| compound | symmetry | method | calculated minimum direct band gap [eV] |
|---|---|---|---|
| La2 S5 Zr1 | Pnma | HSE06 | 1.87 |